Formula & Symmetry & Method & Result \\
\hline
Ti2NbP & Pnma & DFT (r2SCAN) & ε″ (interband, 0.5 eV) 74; ε″ (interband, 0.75 eV) 58; ε″ (interband, 1 eV) 40; ε″ (interband, 1.25 eV) 32; ε″ (interband, 1.5 eV) 30; ε″ (interband, 2 eV) 25 \\
Nb4InB2S & P-6m2 & DFT (r2SCAN) & ρλ along the worst axis 23.1 ×10⁻¹⁶ Ω m² \\